Simulation summary

cubic RhAl (rhodium aluminide) (Pm-3m), vacancy-assisted Os migration, starting from Os on Al's site and a vacancy of Al, whose lowest pair has Os moved to Rh's site, rich limits set by the pure elements or spontaneous vacancies, ignoring other compounds by optB86b-vdW on r2SCAN geometries (remark: the same calculation in r2SCAN missed its lab check; an upper bound; diffusion in real samples may be far faster) → Ea for diffusion, equilibrium cv, Rh-rich 1.75 eV, Ea for diffusion, equilibrium cv, Al-rich 3.49 eV
Zr at the Σ13 (510)[001] symmetric tilt grain boundary in fcc Cu, one solute atom per 0.98 nm² by PBEsol (remark: the same calculation in r2SCAN missed its lab check) → solute binding energy at the most stable site relative to a substitutional site in bulk Cu, negative if bound -1.83 eV
FE Hf0.5Zr0.5O2(111) (Pca2_1) between (111)-oriented platinum plates with no voltage across them, 6 cation planes thick, ordered alloy, fcc Pt strained to fit the film, abrupt single-domain model, polarization counted from cubic fluorite, with Al in place of all the outermost cations and 1/2 O removed for each outermost cation at its top interface by LDA on r2SCAN+rVV10 geometries (remark: not checked against measurements; an electrode reconstructed; such voltages were far off in lab checks, mostly with the wrong sign) → V_built-in (top-electrode minus bottom-electrode electron barrier, zero electric displacement) 0.22 V
amorphous In-Zn mixed oxide with a molar In-to-Zn ratio of 5:1, O atom (bonded to 3 In and 1 Zn; 3.80 Å from the defect) at an O vacancy (charge +2; the missing O was bonded to 1 In and 2 Zn; nearest metals Zn at 2.0 Å, Zn at 2.1 Å, In at 2.3 Å, Zn at 3.2 Å and In at 3.6 Å) by LAK on r2SCAN geometries (remark: such values missed their lab check; a learned potential made the glass) → ¹⁷O quadrupolar coupling constant C_Q -1.54 MHz
cyclo-C(CH2)CHCHCHCH adsorbed on Ir(100) by rev-vdW-DF2 (remark: this method missed its lab check) → energy of adsorption (negative = exothermic) -4.34 eV, reaction energy of formation from gaseous CH4 and gaseous H2 3.49 eV
amorphous Ga-Zn mixed oxide with a molar Ga-to-Zn ratio of 1:1, Ga atom (bonded to 4 O at 1.83 to 1.86 Å) (the lower in coupling of 2 such), defect-free, quenched sample 6 by HSE06 on r2SCAN geometries (remark: such values missed their lab check; a learned potential made the glass) → C_Q (e²qQ/h) of ⁷¹Ga -9.1 MHz
transition state of the gas-phase ligand exchange PtH2(MeCp)(CH3) + AlH3 → PtH3(MeCp) + AlH2(CH3), singlet path, step 2 of 2 by ωB97X-D3(BJ) → imaginary frequency magnitude 169 cm-1, Pt···Al separation in the additional bonding contact between the reactants 2.46 Å, Pt-Al Mayer bond order (extra bond between the reactants) 0.47, H···Al separation in the shorter of the additional bonds joining the reactants 2.01 Å, Mayer bond order of the shorter additional H-Al bond between the two reactants 0.16, r(H-Al) for the longer additional inter-reactant bond 2.14 Å
C (Fd-3m), S on C's site next to interstitial C, charge +1, spin 1/2, about C1 symmetry, nucleus: C with 3 C at 1.33 to 1.47 Å and 1 S at 1.73 Å, part of the defect, 1.33 Å from the atom with the most spin by HSE06 → A_iso(¹³C) -27.3 MHz, dipolar ¹³C hyperfine coupling constant T (A∥ = a_iso + 2T) -2.66 MHz, net spin within the atom's Voronoi cell 0.002 electrons, site-projected net spin of s character (PAW sphere) -0.004 electrons, integrated p spin density inside the atomic PAW sphere -0.012 electrons
adsorbate-free Ru(0001), band of the antisymmetric C-H stretch of CH3 bonded to three Ru (one mode per cell) at the reacting site after the step AlMe2(OiPr) → AlMe(OiPr)* + Me*, 1.0 nm² cell by PBEsol (remark: the product may have lower forms) → average length of the bonds undergoing the stretching vibration 1.130 Å
Sc2O3 (amorphous), one N2 molecule by transition-state theory on rev-vdW-DF2 on r2SCAN+rVV10 geometries (remark: not checked against measurements; a learned potential made the glass; for the intact gas, which may also react with the glass; uncertain by an order of magnitude or more; a real film may be far more permeable; in some cells a lower path may be missing, or the gas is partly an ion, which semilocal DFT favours, or one of the path's saddles is unconfirmed, so the barrier may be too low) → base-10 logarithm of the dilute-gas permeability P in mol/(m s Pa) at 25 °C, median across 5 cells -86.7, base-10 logarithm of the dilute-gas permeability P in mol/(m s Pa) at 200 °C, median across 5 cells -60.5, base-10 logarithm of the dilute-gas permeability P in mol/(m s Pa) at 400 °C, median across 5 cells -47.2
the product complex of the gas-phase ligand exchange HfH(CH3O)3 + SiH4 → HfH2(CH3O)2 + SiH3OCH3, singlet by ωB97X-D3(BJ) → entropy minus the summed entropies of the isolated reactants, all at 1 bar and 298 K -142.7 J/(mol K), Hf···Si separation in the additional bonding contact between the reactants 3.20 Å, Hf-Si Mayer bond order (extra bond between the reactants) 0.16, Hirshfeld partial charge summed over the first reactant's atoms 0.09 e
bare (0001) face of beta-Si3N4, Al atom (bonded to O and 2 C, and to N of the surface) of intact adsorbed AlMe2(OiPr), coverage 0.67 per nm² by HSE06 ΔSCF on r2SCAN+rVV10 geometries (remark: not checked against measurements; the surface is metastable, as it has a lower form; at best metastable, as a reacted form is lower) → relative Al 2p3/2 binding energy (zero at Al bonded to O and 2 C in gas-phase Me2AlOiPr) 1.41 eV
cubic ZrN (zirconium mononitride) (Fm-3m), vanadium interstitial defect by r²SCAN → net Bader charge of vanadium 0.81 e, V magnetic moment 0 μ_B, relaxation volume 18.8 Å³, closest V-N contact 1.96 Å, closest V-Zr contact 2.07 Å
bare Si(100), with buckled dimers (p(2×2)), band of the antisymmetric N-C stretch of CH3 bonded to N (mixed with the bend of CH bonded to two C and Hf; rock of CH3 bonded to N; the 3rd highest in wavenumber of 3 such; one mode per cell) at the reacting site after the step HfCp(NMe2)3 → Hf(C5H5)(NMe2)2* + NMe2*, 1.2 nm² cell by PBEsol (remark: not checked against measurements; the product may have lower forms) → IIR per cell (E ⊥ surface) 0.0 km/mol
Co replacing Sc at the coincidence heterointerface of Al3Sc(111) and the N-terminated (111) face of TiN, one solute atom per 0.87 nm², matched at 1:4 surface cells, rotated by 0°, TiN strained by -3.4% and -3.4% by RPBE (remark: not checked against measurements; an idealized interface, with no sites tried inside the TiN; the solute relaxes over 1 Å off that site) → segregation energy at the most stable site, relative to a substitutional site in bulk Al3Sc (negative = favorable segregation) -0.69 eV
cubic yttrium(III) oxide, N-Si pair (N_O–Si_Y), charge -1, spin 1/2, on the Y site with 6 O at a mean 2.28 Å, about C1 symmetry, nucleus: Si with 3 O at 1.69 to 1.73 Å and 1 N at 1.74 Å, part of the defect, 3.77 Å from the atom with the most spin by HSE06 (remark: this charge is never the stable one; the isotropic part lacks core polarization) → isotropic hyperfine constant a(²⁹Si) -18.1 MHz, silicon-29 dipolar hyperfine coupling constant (A∥ − A_iso)/2 -0.82 MHz
wurtzite AlN alloyed with Sr and Zr at 8.33% and 8.33% of the cation sites, respectively, stress-free, one quasi-random Al40Sr4Zr4N48 cell, lowest unconstrained path found for polarization reversal in 48 formula units by LDA (remark: not checked against measurements) → ferroelectric switching energy barrier 74.1 meV per formula unit
extra Ge atom in phosphosilicate glass with one P to eight Si, charge +2, mean over cells' lowest sites by r²SCAN (remark: this method missed its lab check; the glass is a bond-switching model) → nearest-neighbour distance from Ge 1.77 Å
amorphous Ga-Zn mixed oxide with a molar Ga-to-Zn ratio of 5:1, Ga atom (bonded to 5 O; 3.91 Å from the defect) at an O vacancy with one H 2.2 Å away (charge -1; as H on metal; the missing O was bonded to 2 Ga and 1 Zn; the metals nearest to the vacant site are Ga at 1.6 Å, Ga at 1.7 Å, Zn at 2.4 Å, Ga at 3.0 Å and Ga at 3.1 Å) by r²SCAN (remark: such values missed their lab check; a learned potential made the glass; metals trap two of the electrons) → C_Q (e²qQ/h) of ⁷¹Ga -6.8 MHz, quadrupolar asymmetry parameter ηQ 0.42
the reaction Co(CO)* → Co* + CO* on Co(0001) by harmonic transition-state theory on r2SCAN+rVV10//rev-vdW-DF2 (remark: the same calculation in rev-vdW-DF2 missed its lab check on barriers; a ligand is bound by another atom than usual) → base-10 logarithm of the forward reaction rate constant in s⁻¹ at 200 °C 12.2, base-10 logarithm of the forward reaction rate constant in s⁻¹ at 300 °C 12.3, base-10 logarithm of the forward reaction rate constant in s⁻¹ at 400 °C 12.4
amorphous SiO2 with 4.1 OH per nm², band of the O-H stretch of hydrogen-bonded OH bonded to Si (one mode per cell) at the reacting site before the step O-H* + O-HfBr3* → (O)2HfBr2* + HBr (earlier: HfBr4 binds at O-H and loses Br as HBr), 1.5 nm² cell by rev-vdW-DF2 (remark: one small patch, and a learned potential made the glass) → average length of the bonds undergoing the stretching vibration 0.988 Å
zinc-blende ZnSe (F-43m), Pb replacing Zn (Pb_Zn), net spin 1 μB at charge +1 and 0 μB at charge 0 by DD-r2SCAN (remark: such barriers missed their lab check, and real ones can be far lower) → classical electron-capture energy barrier from the crossing of the configuration-coordinate curves, initial charge +1 1.29 eV, Marcus electron-capture barrier, q = +1 1.62 eV, classical barrier to hole trapping by the defect in charge state 0, from configuration-coordinate curves 0.60 eV, Marcus barrier for valence-band hole capture by the 0 charge state 0.41 eV
cubic Ni3Si (trinickel silicide) (Pm-3m), vacancy-assisted vanadium migration, on Ni's site, paired with a vacancy of Ni by r²SCAN → Bader charge of V in the lowest-energy configuration 1.09 e, V magnetic moment in the lowest-energy configuration 1.02 μ_B, ΔV_rel (ground state) 0.8 Å³, shortest V-Ni distance in the lowest-energy state 2.37 Å, shortest V-Si distance in the lowest-energy state 2.50 Å
amorphous SrTiO3, reaction Sr-O + NH3 → Sr-NH2 + H-O of one molecule with one Sr-O bond, at one 2.5 Å bond picked as typical, with the attacked Sr bonded to 8 O, and the leaving O to 1 Ti and 3 Sr at angles of 94°, 106° and 114° to the bond by r2SCAN+rVV10 (remark: this method missed its lab check on reaction energies; a learned potential made the glass; other bonds change too; the search is unsure in glasses with a metal) → reaction energy ΔE referenced to the isolated molecule and the bare glass, negative if favorable 1.37 eV
α-gallium(III) nitride, O-vacancy pair (O_N–V_N), charge +1, spin 1/2, about Cs symmetry, nucleus: Ga with 3 N at 1.94 to 1.97 Å, 3.12 Å from the atom with the most spin, mean of 2 alike by HSE06 (remark: the isotropic part lacks core polarization) → ⁶⁹Ga isotropic hyperfine coupling 627 MHz, b(⁶⁹Ga) (axial hf term, A∥ = a + 2b) 31.7 MHz
TiN(111) with a full monolayer of NH in the next-layer N positions, reaction N-TiCl3* + NH3 + NH3 → N-TiCl2(NH2)* + NH3·HCl (co-reactant's ligand exchange; following N-H* + TiCl4 → N-TiCl3* + HCl; the grafted Ti is bonded to one N and two NH of the surface), 0.93 nm² cell by r2SCAN+rVV10 → zero-point correction to the co-adsorption energy of both molecules before reaction 0.15 eV
4H-silicon carbide, Ga-Mg pair (Ga_Si–Mg_Si), in its lowest form at each charge by HSE06 (remark: the spin is unsure; the pair may not be bound; its two charges lie on unlike sites or axes; not checked against measurements) → (-/2-) defect level above the top of the valence band 1.18 eV, pressure dependence of the (-1/-2) level above EV, d(ET − EV)/dP 3 meV/GPa, d(EC − ET)/dp, -1/-2 level -1 meV/GPa
cubic ZrC (zirconium monocarbide) (Fm-3m), Zn interstitial defect (Zn_i) by optB86b-vdW on r2SCAN geometries (remark: not checked against measurements) → dissolution energy of Zn, referenced to bulk Zn 5.75 eV
clean AlN(10-10) slab, B atom (in BF2; bonded to 2 F, and to N of the surface) of reacted BF3 (split into BF2 (on Al and N) and F (on Al)), coverage 1.08 per nm² by r2SCAN+rVV10 (remark: other products may be lower) → length of the shortest boron–fluorine bond 1.30 Å, longest B-F bond distance 1.44 Å, B(adsorbate)-N(surface) bond distance 1.40 Å, z − z(top heavy atom of the adsorbate-free surface) 1.4 Å
amorphous In-Zn mixed oxide with a molar In-to-Zn ratio of 1:5, Zn atom (with a share of the trapped electrons; neighbours O at 1.98 and 1.99 Å; nearest metal Zn at 2.36 Å; 1.65 Å from the defect) at an O vacancy (charge 0; the missing O was bonded to 1 In and 3 Zn; nearest metals Zn at 1.6 Å, Zn at 2.1 Å, Zn at 2.3 Å, In at 2.6 Å and Zn at 3.3 Å) by LAK on r2SCAN geometries (remark: such values missed their lab check; a learned potential made the glass) → C_Q(⁶⁷Zn) 40.2 MHz, quadrupolar asymmetry parameter ηQ 0.69
gaseous Nb(tBu)Cl4⁻, doublet, anion of: (tert-butyl)tetrachloroniobium by ωB97X-D3(BJ) → widest Cl–Nb–Cl angle 172 degrees
a Ga vacancy near the interface of Al2SiO5 on GaN(0001), 3.5 Å into the GaN from interface 1, the Ga face, (0001), of GaN against Al2SiO5, at a site bonded to 4 N by HISS (remark: one site in one model; the defect moves or rebonds away from this site; includes a wider rearrangement of the stack; not converged with the cell's size; an unsure charge correction; the same calculation in HSE06 missed its lab check) → energy of the +4/+3 transition level relative to the valence-band edge of GaN 1.14 eV